PBEsol predicts that PbPd2La2 in P4/mbm (at the r2SCAN equilibrium geometry) has a Fermi velocity averaged over the Fermi surface of 4.87 ×10⁵ m/s.
LAK gives antiperovskite TlY3C (at the r2SCAN equilibrium geometry) (remark: its Fermi surface is small, so slight doping could change this greatly) a Fermi velocity averaged over the Fermi surface of 2.96 ×10⁵ m/s.
PBEsol predicts that SnPt2Y in P6_3/mmc (at the r2SCAN equilibrium geometry) has a Fermi velocity averaged over the Fermi surface of 6.50 ×10⁵ m/s.
PBEsol predicts that LaGa2 in P6/mmm (r2SCAN structure) (remark: the lattice has imaginary phonons at 295 K in one or more functionals) has a Fermi velocity averaged over the Fermi surface of 5.22 ×10⁵ m/s.